Simulation summary

## Ir₂LaZr₂ in I4/mmm, tetragonal, (100) face, slab thickness = 6.8 Å
r2SCAN meta-GGA results
DOS within ~0.2 eV of EF: 1.121 states/eV per atom

## IrV₉ in C2/m, monoclinic, (100) face, slab thickness = 18.0 Å
HSEsol results
DOS within ~0.2 eV of EF: 0.843 states/eV per atom

## IrCo4Al5 in Cmmm, (100) surface, 8.1 Å film
HSE06 hybrid DFT results
DOS within ~0.2 eV of EF: 0.284 states/eV per atom

## O₅Ti₄ in I4/m, tetragonal, (001) face, slab thickness = 6.2 Å
r2SCAN meta-GGA results
DOS within ~0.2 eV of EF: 0.547 states/eV per atom

## AlAu₂LaZn in I4̄m2, tetragonal, (100) face, slab thickness = 4.2 Å
r2SCAN+SOC results
DOS within ~0.2 eV of EF: 1.100 states/eV per atom

## C₂TaV, slab model of the (100) surface, thickness ≈ 13 Å, Cr substituted for the outermost V
DFT (PBEsol) results
DOS within ~0.2 eV of EF: 0.556 states/eV per atom

## Ca₂Ga₆Y, slab model of the (101̄0) surface, film thickness ca. 13 Å, Miller–Bravais indices {11-20} in the underlying hexagonal lattice
HSE06 hybrid DFT results
DOS within ~0.2 eV of EF: 0.398 states/eV per atom

## AsCNbZr in P3̄m1, trigonal, (112̄0) face, slab thickness = 6.7 Å
r2SCAN meta-GGA results
DOS within ~0.2 eV of EF: 0.394 states/eV per atom

## BaCaSb in P4/nmm, tetragonal, (101) face, slab thickness = 12.9 Å
DFT (PBEsol) results
DOS within ~0.2 eV of EF: 1.052 states/eV per atom

## CrN in I4/m, (101) surface, 8.5 Å film
DFT-LDA results
DOS within ~0.2 eV of EF: 0.532 states/eV per atom
spin polarisation near the Fermi level: 9.71 %
max. atomic spin moment ms: 2.429 Bohr magnetons

## Al₅PdRh₄ in P4/mmm, tetragonal, (110) face, slab thickness = 8.3 Å
r2SCAN meta-GGA results
DOS within ~0.2 eV of EF: 0.454 states/eV per atom

## Cl₂CuFRb in I4/mcm, tetragonal, (100) face, slab thickness = 14.6 Å
DFT (PBEsol) results
remark: doubtful: the k-mesh, or the interpolation on it, may be too coarse
DOS within ~0.2 eV of EF: 0.214 states/eV per atom

## Co₃NiPd₃ in R3m, rhombohedral
vdW-DF2 results
DOS within ~0.2 eV of EF: 1.249 states/eV per atom
spin polarisation near the Fermi level: -70.51 %
max. atomic spin moment ms: 1.775 Bohr magnetons

## TiV₃ in Cmcm, orthorhombic, (110) face, slab thickness = 9.9 Å
DFT-LDA results
DOS within ~0.2 eV of EF: 1.514 states/eV per atom

## Cu₂Ti, slab model of the (101̄0) surface, around 7 Å in thickness
HSE06 hybrid DFT results
DOS within ~0.2 eV of EF: 0.769 states/eV per atom

## MoNZr in P4/nmm, tetragonal
DFT (PBEsol) results
DOS within ~0.2 eV of EF: 0.443 states/eV per atom